According to optB88-vdW//rev-vdW-DF2, the reaction MoCl5* → MoCl4* + Cl* on Si-terminated Mo3Si(110) precovered with 17.7 Mo per nm² (1.35 nm² cell) (remark: the same calculation in rev-vdW-DF2 missed its lab check on clean surfaces' barriers; an adsorbed state may be short-lived; it may split as it lands; a reactant or product has no intact minimum; further bonds break past the saddle) has an activation barrier relative to the adsorbed reactant of 0.05 eV. At the rev-vdW-DF2 level, the reaction SiF2I* → SiF2* + I* on Co/Si-terminated CoSi2(110) (remark: this method missed its lab check) shows an activation barrier relative to the adsorbed reactant of 0.09 eV. According to optB88-vdW//rev-vdW-DF2, CCHCHCHCC* dissociation to CCCHCHCC* + H* at the (100) surface of iridium (remark: the same calculation in rev-vdW-DF2 missed its lab check) has an activation barrier relative to the adsorbed reactant of 0.53 eV. At the r2SCAN+rVV10//rev-vdW-DF2 level, CH$_{3}$CCHCCH$_{2}$_ads → CH$_{3}$CCHCCH_ads + H_ads on aluminum-terminated NiAl(100) (remark: the same calculation in rev-vdW-DF2 missed its lab check) shows an activation barrier relative to the adsorbed reactant of 1.11 eV. According to rev-vdW-DF2, the elementary step CH$_{3}$CH$_{2}$OH* → CH$_{2}$CH$_{2}$OH* + H* on PF$_{3}$-covered Rh(111) with 3.0 preadsorbed PF$_{3}$ per nm² (surface cell area 1.01 nm²) (remark: this method missed its lab check on clean surfaces' barriers) has an activation barrier relative to the adsorbed reactant of 0.63 eV, a reverse activation energy relative to the separately adsorbed products of 0.65 eV and a ΔE$_{a}$,app (covered − clean), with gas-phase reference states of -0.12 eV. According to rev-vdW-DF2, the reaction MoO2F2* → MoO2F* + F* on Mo(110) precovered with 3.6 C2H5 per nm² (1.12 nm² cell) (remark: this method missed its lab check on clean surfaces' barriers) has an activation barrier relative to the adsorbed reactant of 0.51 eV, a transition-state energy referenced to the vapour-phase reactant of -3.40 eV and a ΔE$_{a}$,app (covered − clean), with gas-phase reference states of 0.20 eV. According to rev-vdW-DF2, the reaction Al(iPr-amd)(C2H5)2* → Al(C2H5)2* + iPr-amd* on Al/Cu-terminated θ-CuAl2(101) (iPr-amd: N,N'-diisopropylacetamidinate) (remark: this method missed its lab check) has an activation barrier relative to the adsorbed reactant of 0.14 eV and a transition-state energy referenced to the vapour-phase reactant of -0.93 eV. At the r2SCAN+rVV10//rev-vdW-DF2 level, the reaction CH3NC(CH3)NCH2O* → CH3NC(CH3)NCH2* + O* on Cu(111) (remark: the same calculation in rev-vdW-DF2 missed its lab check) shows an activation barrier relative to the adsorbed reactant of 1.04 eV. At the r2SCAN+rVV10//rev-vdW-DF2 level, the decomposition of SiH$_{2}$I$_{2}$* into SiHI$_{2}$* and H* over Si-terminated C54 TiSi$_{2}$(111) with N(CH$_{3}$)$_{2}$ preadsorbed at 3.7 × 10¹⁴ cm⁻² (surface cell area 1.36 nm²) (remark: the same calculation in rev-vdW-DF2 missed its lab check on clean surfaces' barriers; it may split as it lands) shows an activation barrier relative to the adsorbed reactant of 1.11 eV. According to optB88-vdW//rev-vdW-DF2, the reaction MoCl5* → MoCl4* + Cl* on Si-terminated tetragonal MoSi2(112) precovered with 4.8 Cl per nm² (1.24 nm² cell) (remark: the same calculation in rev-vdW-DF2 missed its lab check on clean surfaces' barriers; the surface itself rearranges; the layer rearranges into a higher form than its reference, and a lower one may exist; it may split as it lands) has an activation barrier relative to the adsorbed reactant of 0.52 eV. At the RPBE//rev-vdW-DF2 level, CHCHCHC_ads → CCHCHC_ads + H_ads on aluminum-terminated Ni$_{2}$Al$_{3}$(10$\bar{1}$1) shows an activation barrier relative to the adsorbed reactant of 1.77 eV. At the RPBE//rev-vdW-DF2 level, Br elimination from adsorbed SiBrCl$_{2}$ to adsorbed SiCl$_{2}$ on Si-terminated ZrSi$_{2}$(021) (lattice axes c < a < b) shows an activation barrier relative to the adsorbed reactant of 0.47 eV.